First-principles data

Within HSE06@PBE, YAlN₂ [#156] (at 3 GPa) is found to have a calculated electronic band gap of 2.95 eV.